First-principles data

r2SCAN meta-GGA run on monoclinic In2CuAg3 in Pm, +1.5% shear strain between [001] and [010] finished: wavenumber of the lowest-lying optical phonon at the Brillouin zone centre (negative if imaginary) = 56.05 cm⁻¹
PET-OMat-S (machine-learned potential) run on rhombohedral KN3 (potassium azide) in R-3m finished: wavenumber of the lowest-lying optical phonon at the Brillouin zone centre (negative if imaginary) = 120.5 cm⁻¹
PET-OMat-S (machine-learned potential) run on monoclinic NiCuO2 in C2/m, +0.5% biaxial strain in the (001) plane finished: wavenumber of the lowest-lying optical phonon at the Brillouin zone centre (negative if imaginary) = 146.1 cm⁻¹
r2SCAN meta-GGA run on tetragonal Mg4PbSeTe4 in I4/mmm finished: wavenumber of the lowest-lying optical phonon at the Brillouin zone centre (negative if imaginary) = 33.42 cm⁻¹
DFT (PBEsol) run on Li2TlAsO4 in I-42m finished: wavenumber of the lowest-lying optical phonon at the Brillouin zone centre (negative if imaginary) = 74.87 cm⁻¹, average electronic part of the relative permittivity = 4.152, zero-frequency electronic refractive index (directional average) = 2.038, birefringence (n_e − n_o) = -0.017
PET-OMAD-S (machine-learned potential) run on orthorhombic Si4CGe3 in Amm2 finished: wavenumber of the lowest-lying optical phonon at the Brillouin zone centre (negative if imaginary) = 75.93 cm⁻¹
HSE06 hybrid DFT run on tetragonal Ta4C in I41/amd finished: wavenumber of the lowest-lying optical phonon at the Brillouin zone centre (negative if imaginary) = 42.30 cm⁻¹
DFT (PBEsol) run on tetragonal In2Ru3Ta in P4/mmm finished: wavenumber of the lowest-lying optical phonon at the Brillouin zone centre (negative if imaginary) = 82.03 cm⁻¹
MACE-MPA-0 (machine-learned potential) run on tetragonal Sn4Se5 in I4/m finished: wavenumber of the lowest-lying optical phonon at the Brillouin zone centre (negative if imaginary) = 36.49 cm⁻¹
DFT (PBEsol) run on c-zirconium(IV) nitride, +2% biaxial strain in the (001) plane, other dimensions held finished: wavenumber of the lowest-lying optical phonon at the Brillouin zone centre (negative if imaginary) = 121.2 cm⁻¹
DFT (PBEsol) run on orthorhombic HgPbSTe in Pmm2, on the lattice of CdHgSTe finished: wavenumber of the lowest-lying optical phonon at the Brillouin zone centre (negative if imaginary) = -70.77 cm⁻¹
r2SCAN+rVV10 run on trigonal MoZrSe3Te in P3m1, -0.5% biaxial strain in the (0001) plane finished: wavenumber of the lowest-lying optical phonon at the Brillouin zone centre (negative if imaginary) = 19.65 cm⁻¹
DFT (PBEsol) run on orthorhombic TaMg3N3 in Cmcm, +2% biaxial strain in the (100) plane finished: wavenumber of the lowest-lying optical phonon at the Brillouin zone centre (negative if imaginary) = 38.33 cm⁻¹
rVV10 run on 4H-tin(IV) sulfide finished: wavenumber of the lowest-lying optical phonon at the Brillouin zone centre (negative if imaginary) = 28.60 cm⁻¹
EAM (force field) run on orthorhombic Pd3CuW2 in Pmm2 finished: wavenumber of the lowest-lying optical phonon at the Brillouin zone centre (negative if imaginary) = -25.63 cm⁻¹
MACE-MPA-0 (machine-learned potential) run on cubic TlIrFeHf in F-43m finished: wavenumber of the lowest-lying optical phonon at the Brillouin zone centre (negative if imaginary) = 120.1 cm⁻¹